Computed values

We ran r2SCAN with HSE06 band edges on substitutional Ir on the Zn site (IrZn) in indium gallium zinc oxide (R3m) (remark: further charges may be stable) and found that its ε(3+/2+) − Ev is 1.36 eV, its Ec − ε(3+/2+) is 1.65 eV, its ε(2+/1+) − Ev is 2.00 eV and its Ec − ε(2+/1+) is 1.01 eV.